Computed values

| Crystal | Case | Functional | Remark | Result |
|---|---|---|---|---|
| GeH4 adsorbed on bare Ge(100), with buckled dimers (p(2×2)) | coverage 0.78 per nm², intact | HSE06-D3//r²SCAN+rVV10 | the same calculation in r2SCAN+rVV10 missed its lab check; at best metastable, as a reacted form is lower in r2SCAN+rVV10 | ΔE_ads (negative means binding) -0.50 eV |
| H2S adsorbed on the bare (110) facet of Cu | coverage 0.93 per nm², intact | rev-vdW-DF2 | the same calculation in r2SCAN+rVV10 missed its lab check | ΔE_ads (negative means binding) -0.64 eV |
| HF on H-terminated Si(111), all top-layer Si dangling bonds capped by H | coverage 0.87 per nm², intact | RPA+rSE@PBEsol//r²SCAN+rVV10 | not checked against measurements | ΔE_ads (negative means binding) -0.12 eV |
| CHCCHCHCCH adsorbed on Ru(10-11) | - | optB88-vdW//rev-vdW-DF2 | the same calculation in rev-vdW-DF2 missed its lab check | binding energy to the surface (negative if bound) -6.36 eV; formation energy (reference species: CH4(g), H2(g)) 4.88 eV |
| H2O2 adsorbed on OH-terminated amorphous InGaZnO4 (6.9 OH nm⁻²) | coverage 0.86 per nm², intact | RPBE-D3//r²SCAN+rVV10 | not checked against measurements; one small patch, and a learned potential made the glass; the surface is metastable, as it has a lower form | ΔE_ads (negative means binding) -0.82 eV |
| CF3 adsorbed on the fluorinated α-Al2O3(0001) surface with a bridging F density of 15.3 nm⁻² | coverage 0.73 per nm², intact | ωB97M-V//r²SCAN+rVV10 | not checked against measurements | ΔE_ads (negative means binding) -0.19 eV |
| WF5_ads on tungsten (110) | - | r²SCAN+rVV10//rev-vdW-DF2 | the same calculation in rev-vdW-DF2 missed its lab check | binding energy to the surface (negative if bound) -4.37 eV; formation energy relative to W(s), HF(g) and H2(g) -5.36 eV |
| H2S on the bare NiO(100) surface | coverage 0.73 per nm², intact | RPBE-D3//r²SCAN+rVV10 | not checked against measurements; no Hubbard U | ΔE_ads (negative means binding) -0.63 eV |
| NH3/OH:4H-SiC(0001), with each top-layer Si bonded to a single OH | coverage 1.02 per nm², intact | RPA@PBEsol//r²SCAN+rVV10 | not checked against measurements; an idealized termination | ΔE_ads (negative means binding) -0.32 eV |
| SiH(NMe2)3 adsorbed on bare Co(0001) | coverage 1.19 per nm², intact | rev-vdW-DF2 | the same calculation in r2SCAN+rVV10 missed its lab check; at best metastable, as a reacted form is lower in r2SCAN+rVV10 | ΔE_ads (negative means binding) -1.17 eV |
| SiH4 on the bare MgO(100) surface | coverage 0.71 per nm², intact | RPA+rSE@PBEsol//r²SCAN+rVV10 | not checked against measurements; probably bound too strongly, as single excitations are large | ΔE_ads (negative means binding) -0.31 eV |
| CH3CH2C(O)CHCHCCH_ads on molybdenum (110) | - | r²SCAN+rVV10//rev-vdW-DF2 | the same calculation in rev-vdW-DF2 missed its lab check | binding energy to the surface (negative if bound) -6.78 eV; formation energy referenced to gas-phase CH4, H2O and H2 4.47 eV |
| SiMe4 adsorbed on dried amorphous SiO2, with strained, exposed Si and 1.4 free OH per nm² | coverage 0.69 per nm², intact | HSE06-D3//r²SCAN+rVV10 | the same calculation in r2SCAN+rVV10 missed its lab check; one small patch, and a learned potential made the glass; the surface is metastable, as it has a lower form | ΔE_ads (negative means binding) -0.59 eV |
| MoOCl3 adsorbed on Mo/Si-terminated tetragonal MoSi2(110) | - | RPBE//rev-vdW-DF2 | the same calculation in rev-vdW-DF2 missed its lab check | binding energy to the surface (negative if bound) -2.73 eV; formation energy ΔEf with respect to solid molybdenum and gaseous HCl, H2O and H2 -3.37 eV |
| pyrrole adsorbed on β-Si3N4(0001) with 6.0 NH2 and 6.0 NH per nm² | coverage 0.67 per nm², intact | r²SCAN+rVV10 | not checked against measurements | ΔE_ads (negative means binding) -0.56 eV |
| AlMeCl2 adsorbed on bare cubic TaN(100), distorted | coverage 0.65 per nm², intact | r²SCAN+rVV10 | this method missed its lab check; the thin slab distorts; counts from the monomer, though the vapour can be largely dimers; the surface is metastable, as it has a lower form | ΔE_ads (negative means binding) -3.20 eV |
| HI on the Al/Ni-terminated (110) surface of NiAl at an initial I coverage of 4.3 atoms nm⁻² | 0.94 nm² cell | RPBE//rev-vdW-DF2 | the same calculation in rev-vdW-DF2 missed its lab check on clean surfaces | binding energy to the surface (negative if bound) 0.17 eV |
| AlMe2Cl adsorbed on hydroxylated rutile SnO2(110), with 4.7 terminal OH and 4.7 bridging OH per nm² | coverage 0.78 per nm², intact | ωB97M-V//r²SCAN+rVV10 | not checked against measurements; depends on the slab's thickness; counts from the monomer, though the vapour can be largely dimers; at best metastable, as a reacted form is lower in r2SCAN+rVV10; a bond of the surface opens | ΔE_ads (negative means binding) -1.87 eV |
| H2O adsorbed on fluorinated monoclinic HfO2(001), with 7.6 bridging F per nm² | coverage 0.95 per nm², intact | RPA@PBEsol//r²SCAN+rVV10 | not checked against measurements; one of several forms of this termination; the surface is metastable, as it has a lower form | ΔE_ads (negative means binding) -1.21 eV |
| SiCl3OCH(CH2N(CH3)2)(CH3)* on Ni-terminated δ-Ni2Si(100) (b < a < c setting) | - | optB88-vdW//rev-vdW-DF2 | the same calculation in rev-vdW-DF2 missed its lab check | binding energy to the surface (negative if bound) -1.89 eV; formation energy (against CH4(g), NH3(g), H2O(g), SiH4(g), HCl(g) and H2(g)) -0.91 eV |
| Al(CH3)Cl2 on Al/Ir-terminated IrAl(110) | - | rev-vdW-DF2 | this method missed its lab check | binding energy to the surface (negative if bound) -1.94 eV; formation energy ΔEf with respect to solid aluminum and gaseous CH4, HCl and H2 -3.47 eV |
| H2_ads on iridium (211) | - | rev-vdW-DF2 | this method missed its lab check; some starts fell apart, so it may be short-lived | binding energy to the surface (negative if bound) -0.06 eV |
| atomic H adsorbed on AlN(10-10), with one OH on each top Al and one H on each top N | coverage 1.08 per nm² | HSE06-D3//r²SCAN+rVV10 | not checked against measurements; the surface is metastable, as it has a lower form | ΔE_ads (negative means binding) -0.05 eV; energy of adsorption from half an isolated H2 molecule 2.21 eV |
| Ta(NMe2)5 adsorbed on bare β-Ga2O3(010) | coverage 0.73 per nm², intact | ωB97M-V//r²SCAN+rVV10 | not checked against measurements; partly dissociated, with a bond stretched by over 18%; the surface is metastable, as it has a lower form; at best metastable, as a reacted form is lower in r2SCAN+rVV10 | ΔE_ads (negative means binding) -3.66 eV |